Simulation summary

crystal & case & method & remark & result \\
\hline
Pca2₁ ZrO₂ with 12.5% Y on cation sites, compensated by vacancies on 3.12% of O sites & Zr₂₈Y₄O₆₂ SQS (one configuration), (001) film, in-plane strain 0% biaxial, single domain, long axis labelled 1, polarization axis labelled 3 with its sense taken from the fluorite parent & r²SCAN+rVV10 & not checked against measurements; a more distorted form of the stress-free polar phase is lower & clamped-film piezoelectric coefficient d33,f along the film normal -2.71 pm/V \\
polar orthorhombic (Pca21) HfO2 with N on 3.12% of the anion sites and compensating vacancies on 1.56% of the O sites & (001) film at -2% biaxial strain, Hf32O61N2 cell, single domain, axis 1 the long one and 3 along the polarization as counted from fluorite & PBEsol & not checked against measurements & clamped-film piezoelectric coefficient d33,f along the film normal -1.15 pm/V \\
wurtzite ZnO with Ca on 25% of the cation sites & (0001) film at +2% biaxial strain, one quasi-random Zn36Ca12O48 cell, single domain & r²SCAN & the same calculation in r2SCAN+rVV10 missed its lab check & clamped-film piezoelectric coefficient d33,f along the film normal 15.10 pm/V \\
Pca2₁ Hf₀.₂₅Zr₀.₇₅O₂ with 12.5% Ga on cation sites, compensated by vacancies on 3.12% of O sites & zero stress, single Zr₂₁Hf₇Ga₄O₆₂ SQS, single domain, axis 1 ∥ long axis, axis 3 ∥ P (fluorite reference) & LDA & not checked against measurements; the polar phase is strongly distorted & d33,f of a substrate-clamped film along the c axis -4.77 pm/V \\